| crystal | space group | functional | result |
|---|---|---|---|
| AlMnV$_4$ | C2/m, No. 12 | r2SCAN meta-GGA | maximum spin moment within an atomic sphere 2.47 μB |
| AgCu$_4$Gd | F$\bar{4}$3m, No. 216 | r2SCAN meta-GGA | maximum spin moment within an atomic sphere 7.08 μB |
| Ag2CoGaF7 | Imma | r2SCAN+U | maximum spin moment within an atomic sphere 2.63 μB; average spin splitting in the highest 1 eV of occupied states 0.014 eV; mean spin-splitting energy over the first 1 eV of the unoccupied bands 0.004 eV; energy of the lowest competing magnetic order relative to the lowest altermagnetic order 0.3 meV per magnetic atom |
| triclinic CuMg2O6Te | P1 | r2SCAN+U | maximum spin moment within an atomic sphere 0.73 μB |